Calculated properties

Formula  Symmetry  System  Theory  Remark  Vertical emission energy if radiative (electron capture at charge +2) [eV]
monoclinic HfO2  P21/c  Ru on Hf's site, net spin 2 μB at charge +2 and 3 μB at charge +1  HSE  a lower electronic state was found; such energies were too low in their lab check  3.77